First-principles data

zinc-blende CSi, Sn dopant on a Si site ($\mathrm{Sn_{Si}}$), charge state q = 0 | r2SCAN | distance from Sn to C (the 4 nearest C): 2.09 Å | stretching force constant between Sn and C (the 4 nearest C): 12.3 eV/Å²